Computed values

La2Ni4AlSi3 in P-4m2, no. 115
functional: DFT-PBEsol
E_form: -0.78 eV per atom

MgTa2S4 in Pnnm, no. 58
functional: optB88-vdW
remark: doubtful: it includes the strain energy of another functional's geometry
E_form: -1.45 eV per atom

Cs2CdClI3 in Immm, no. 71
functional: DFT-PBEsol
E_form: -1.40 eV per atom

Pb2Si2CGe3 in Cmm2, no. 35
functional: DFT-HSE06
remark: doubtful: it includes the strain energy of another functional's geometry
E_form: 0.51 eV per atom